Simulation summary

[DFT (r2SCAN)] Si, Mn(i), lowest-energy configuration for each charge state: lowest principal value of the defect elastic dipole, q = +1, Fermi energy at the valence-band maximum (expansion positive) = 3.0 eV, intermediate principal component of the defect elastic dipole in charge state +1, Fermi energy at the valence-band maximum, positive for a defect that expands the host = 3.6 eV, maximum eigenvalue of the elastic dipole tensor P_ij for q = +1 and E_F = E_VBM (positive = expansive) = 3.6 eV
[r2SCAN + T-matrix and Boltzmann transport] GaAs, Cu(Ga), -2 charge state, 1 × 10²⁰ defects per cm³, at 300 K within the relaxation time approximation, excluding scattering by free carriers (remark: this method missed its lab check on dopants that give free carriers; the defect's scattering is probably a little low; the change in the bonds probably reaches beyond the atoms calculated): frequency up to which the spectral thermal conductivity integrates to 50% of κ_lat = 1.7 THz, phonon mean free path (MFP) at which cumulative κ reaches 50% of the total = 200 nm
[r2SCAN+rVV10] amorphous InGaZnO4 with 6.9 OH per nm², surface Zn atom (bonded to 3 O, and to Cl of the adsorbate; 0.9 Å below the adsorbate-free surface's top heavy atom) beside intact adsorbed TaCl5, coverage 0.86 per nm² (remark: one small patch, and a learned potential made the glass; the surface is metastable, as it has a lower form; at best metastable, as a reacted form is lower; a bond of the surface opens): shortest Zn-O bond distance = 1.85 Å, longest Zn–O bond = 2.03 Å, distance from surface Zn to the bonded Cl atom of the adsorbate = 2.31 Å
[r2SCAN+SOC + Boltzmann transport with a constant mean free path] Cu5As2 (#72), r²SCAN meta-GGA geometry, axes labelled b, a, c from longest to shortest (remark: not checked against measurements): transverse orbital magnetoresistance ratio averaged over three axes for field times mean free path of 100 T nm = 2.6 %, transverse orbital magnetoresistance ratio averaged over three axes for field times mean free path of 1000 T nm = 64 %, ordinary (orbital) longitudinal magnetoresistance averaged over three axes at a field–mean-free-path product of 100 T nm = 2.0 %, ordinary (orbital) longitudinal magnetoresistance averaged over three axes at a field–mean-free-path product of 1000 T nm = 38 %
[RPBE//rev-vdW-DF2] reaction Ta((CH3)3CN)(N(CH3)2)N* → Ta((CH3)3CN)(N(CH3)2)* + N* on N-terminated ε-TaN(10-11) (remark: this method puts whole depositions too far uphill): reaction energy with each species adsorbed separately = 0.57 eV
[r2SCAN ΔSCF on r2SCAN+rVV10 geometries] (101) surface of α-cristobalite SiO2 with a single-silanol density of 4.9 nm⁻², N atom (in C3H10HfNO2; bonded to 2 C and Hf) of the adsorbed product of the step O-Hf(NEtMe)2(OH)* + H2O → O-Hf(NEtMe)(OH)2* + HNEtMe (earlier: Hf(NEtMe)4 binds at O-H and loses NEtMe as HNEtMe, then H2O replaces the grafted group's NEtMe with OH, releasing HNEtMe), θ = 0.61 nm⁻² (remark: not checked against measurements; the product may have lower forms): N 1s core-electron binding energy (CEBE) relative to that of N with 2 C and one Hf as bonded neighbors in the free TEMAH molecule = 0.65 eV, ΔBE_initial-state(N 1s) vs. N bonded to 2 C and Hf in Hf(NEtMe)4(g) = 0.95 eV, final-state component of ΔBE(N 1s) vs. N bound to 2 C and Hf in Hf(NEtMe)4(g) = -0.30 eV
[r2SCAN-D4//ωB97X-D3(BJ)] gas-phase dissociative electron attachment e⁻ + AsH2(NHtBu) → AsH2 + NHtBu⁻ (remark: not checked against measurements): minimum energy thermochemically required for the reaction at 0 K = 1.65 eV
[r2SCAN+rVV10] polar o-phase (Pca21) ZrO2 (001) film with 12 layers of metal ions and vacuum on both sides, spontaneous polarization along c, (1×2) supercell, 1 O²⁻/53 Å² shifted from the − face to the + face (remark: not checked against measurements): interlayer spacing between cation layers 7 and 8 (numbered from the positively polarized surface) = 2.541 Å, interlayer spacing between cation layers 8 and 9 (numbered from the positively polarized surface) = 2.541 Å, interlayer spacing between cation layers 9 and 10 (numbered from the positively polarized surface) = 2.541 Å, interlayer spacing between cation layers 10 and 11 (numbered from the positively polarized surface) = 2.558 Å, interlayer spacing between cation layers 11 and 12 (numbered from the positively polarized surface) = 2.571 Å
[rev-vdW-DF2] reaction Ni(dmap)2(g) + SiH2Cl2(g) → NiSi(s) + 2 CH3N(CH3)CH2C(CH3)O(g) + H2(g) + 2 HCl(g), dmap: 1-dimethylamino-2-propoxide (remark: this method missed its lab check, putting depositions too far uphill): reaction energy without zero-point or thermal corrections = 1.41 eV, reaction free energy at 200 °C with each gas at 1 bar = -1.41 eV, reaction free energy at 300 °C with each gas at 1 bar = -1.92 eV, reaction free energy at 400 °C with each gas at 1 bar = -2.43 eV
[DFT (r2SCAN)] non-crystalline In–Ga–Zn oxide with [In]:[Ga]:[Zn] = 10:1:1, 6 Zn atoms, pristine structure from quench run 3 (remark: not checked against measurements; a learned potential made the glass): mean Zn 1s core-level binding-energy shift in the initial-state approximation for the 3 sites bonded to 4 O, with respect to the mean of all Zn sites = 0.14 eV, mean Zn 1s core-level binding-energy shift in the initial-state approximation for the 3 sites bonded to 5 O, with respect to the mean of all Zn sites = -0.14 eV
[PBEsol ΔSCF on HSE06 geometries] HfO2/SiO2 (IL)/Si(001), O atom (bonded to 1 Si at 1.66 Å and 1 P at 1.66 Å with an angle of 148°; bonded to the added P; 0.1 Å into the Si from the Si/SiO2 interface at the channel's upper face) at a Si dangling bond (backed by two Si and one O) with P in place of the Si (charge 0; 0.5 Å into the Si from the Si/SiO2 interface at the channel's upper face) in a stack (remark: atoms' shifts narrowly missed their lab check; one small model of the interface): O 1s core-level shift relative to the same atom in the defect-free structure = 0.12 eV, initial-state part of the defect-induced O 1s BE shift (same atom, with vs. without the defect) = 0.34 eV, final-state term of ΔE_B(O 1s) relative to the same atom in the defect-free model = -0.22 eV
[r2SCAN+rVV10] stack of α-In2Se3-type In2S3 (fourfold side up), α-In2Se3-type In2S3 (fourfold side down) and α-In2Se3-type In2S3 (fourfold side down) (bottom to top) in AcBbA BaAcB AbBcA stacking, site order: bottom to top, uppercase = anion (remark: not checked against measurements; rough, as the gap is nearly or fully closed): VBM with respect to the top-side vacuum level (at 0.25 of the way from Γ to M) = -7.410 eV, layer 1 contribution to the VBM (layers counted from the bottom) = 0.00 %, layer 2 contribution to the VBM (layers counted from the bottom) = 0.00 %, layer 3 contribution to the VBM (layers counted from the bottom) = 100 %, Γ-point CB edge position vs. top vacuum level = -7.374 eV, layer-projected weight of the conduction band minimum (CBM) on layer 1 from the bottom = 45 %
[ωB97M-V//ωB97X-D3(BJ)] gaseous B(NH2)2, name: diamidoboron: cation energy change on optimisation from the neutral molecule's geometry = -2.01 eV
[optB88-vdW//rev-vdW-DF2] ZrSi2-type HfSi2: formation enthalpy = -0.47 eV per atom
[DFT (r2SCAN)] H in an interstitial position at the (211) twin GB of C11b MoSi2, one solute per 0.85 nm² of boundary area (remark: not checked against measurements): solute-induced change in the work of separation per solute atom in the Rice-Wang model, solute staying where cleavage leaves it (negative = embrittling) = -1.02 eV, W_sep(segregated) − W_sep(clean), as-cleaved solute position = -0.19 J m-2, free-surface segregation energy from an interstitial site in bulk MoSi2 (negative if bound), solute left where the cleavage finds it = -1.74 eV
[HISS] beta-Si3N4 (P63/m), Ge on Si's site next to a vacancy of N, on the N site with 3 Si neighbours at a mean 1.74 Å, net spin 1 μB at charge -2 and 0 μB at charge -3, in a metastable form at charge -3: mass-weighted displacement ΔQ between charge states -2 and -3 = 2.35 amu^½ Å, maximum atomic displacement between charge states -2 and -3 = 0.25 Å
[DFT (r2SCAN)] Ag (Fm-3m), midpoint of the slip by 1/6[11-2] on (111), in a short supercell (remark: not checked against measurements): GSF energy per unit area = 101 mJ/m²
[PBE0-D3(BJ)//ωB97X-D3(BJ)] the gas-phase protolysis AlCl3 + (CH3)3CNH2 → Al((CH3)3CNH)Cl2 + HCl: ΔH_rxn at 298 K = 53.8 kJ mol⁻¹
[transition-state theory on RPBE//r2SCAN+rVV10] otherwise adsorbate-free Si(001) 2×1 surface with one Ge atom in the subsurface directly under the adsorption site, reaction SiH2Cl* → SiH2* + Cl* (decomposition of an adsorbed fragment; the group's Cl moves to a surface Si atom that is three or more bonds from its site, and its Si atom bonds to a surface Si atom that is two bonds from its site) at the two atoms of one dimer (Si-SiH2Cl and Si-Cl), lateral cell area of 2.36 nm² (remark: r2SCAN+rVV10 missed its lab check on barriers; a state with two lone dangling bonds may have a lower, spin-polarized form): log₁₀ of the first-order rate constant for barrier crossing at 400 °C, in s⁻¹ = 5.7, log₁₀ of the first-order rate constant for barrier crossing at 600 °C, in s⁻¹ = 7.1, log₁₀ of the first-order rate constant for barrier crossing at 800 °C, in s⁻¹ = 8.0, log₁₀ of the first-order rate constant for barrier crossing at 1000 °C, in s⁻¹ = 8.6
[ωB97X-D3(BJ)] gaseous WF2Cl4⁺, doublet, cation of: tetrachlorodifluorotungsten: minimum Cl atomic spin population (Hirshfeld) = 0.00, highest chlorine atomic spin population (Hirshfeld) = 0.50
[CCSD(T)//PBE0-D3(BJ)] gas-phase reaction GeMe4 + H2S → GeMe3(SH) + CH4 (remark: not checked against measurements): enthalpy of reaction at 298 K = -67.5 kJ mol⁻¹
[r2SCAN + defect scattering theory] Al3V (#139), antisite vanadium on the Al sublattice, Al site, Wyckoff position 4d, Al3Ti-type (D0_22) (remark: not checked against measurements; only the initial slope, as a whole at.% may add far less; may not be converged with the cell's size; it's magnetic in only some functionals): direction-averaged residual resistivity per atomic percent in the dilute limit = 207 μΩ cm per at.%, a-axis residual resistivity per atomic percent in the dilute limit = 212 μΩ cm per at.%, dilute-limit defect resistivity per at.% for current along c = 197 μΩ cm per at.%
[HSE06 + Boltzmann transport with a constant relaxation time] YRe4Si2 (P42/mnm), r2SCAN structure (remark: the same calculation in r2SCAN missed its lab check on Hall coefficients for a constant mean free path; so anisotropic that a polycrystal's value can lie far from the mean): low-field Hall coefficient R_0 for H ∥ a at T = 295 K = 3.73 ×10⁻¹⁰ m³/C, low-field ordinary Hall coefficient R_H at 295 K for B ∥ c = 0.598 ×10⁻¹⁰ m³/C, direction-averaged initial slope dρ_H/dB of the ordinary Hall resistivity at 295 K (negative if electron-like) = 2.69 ×10⁻¹⁰ m³/C
[r2SCAN+rVV10] unsupported 8-cation-layer HfO2 (-101) slab cleaved from the monoclinic P21/c phase, with 4 adsorbed H2O per face in a 35 Å² surface unit cell (remark: not checked against measurements): E_rel w.r.t. monoclinic P21/c bulk and H2O(g) at 0 K = -162.0 meV per cation